Calculated properties

GAM run on rhombohedral ZrTi3NbN5 in R3m, neutral missing Ti atom (v_Ti) (site 3 of 3), 40-atom cell, from the pure elements (remark: doubtful: it includes the strain energy of another functional's geometry) finished: E_form = 2.0 eV